Simulation summary

HSE06 gives Ag2HgGeS2Te2 in Fmm2 (remark: doubtful) a calculated minimum vertical band gap of 0.476 eV.
r2SCAN gives the (11-20) surface of CuSiAsS in R3m (t_film = 3.8 Å) a calculated minimum vertical band gap of 1.488 eV.